First-principles data

hexagonal ZnTe [P6_3mc], zinc-on-tellurium antisite defect (Zn_Te) / r2SCAN+rVV10 with HSE06 band edges / ZPL (h⁺ capture at q = -1) 1.26 eV / E_rel (h⁺ capture at q = -1) 0.28 eV / average phonon energy for hole capture in charge state -1 18 meV / crossing-point barrier for nonradiative multiphonon hole capture by the center in charge state -1 0.84 eV / emission maximum assuming radiative hole capture by a center of charge -1 0.97 eV / emission bandwidth at 300 K for hole capture by a center of charge -1 0.29 eV
Y3Ni4B4C3 [I4/mmm], (101) surface, ending in Y over Ni, B, C and Y / DFT (r2SCAN) / E_vac − EF 3.2 eV
(111)-oriented BiPdTe surface [P2_13], terminated by 3 Te, with 3 Bi beneath / r2SCAN+rVV10 / E_vac − EF 5.0 eV
MgTlP [R-3m] / r2SCAN+rVV10 / E_exf 21.4 meV/Å^2 / exfoliation energy E_exf 57 meV per atom / interlayer binding energy for an energetically more favourable stacking 22.4 meV/Å^2